{"formula": "palladium iridium germanide (PdIr3Ge4)", "sg": "No. 6", "xc": "PET-OMat-S (machine-learned potential)", "minimum optical phonon frequency ω_min at the Γ point (imaginary modes negative) [cm^-1]": 75.67}